DFT results

BLYP gives the (10-10) facet of hexagonal InRuLa3 [No. 194] (thickness t = 6.5 Å) a workfunction of 2.06 eV.
HSE predicts that the (110) facet of orthorhombic AgAuLa2Mg4 [No. 38] (thickness t = 6.0 Å) has a workfunction of 3.46 eV.
GGA-PBEsol gives the (010) surface of Sc5ZrRh6 [Cmmm] (6.7 Å film) a workfunction of 4.06 eV.
GGA-PBEsol gives the (100) facet of orthorhombic Bi2Ti [No. 70] (thickness t = 5.7 Å) a workfunction of 4.32 eV.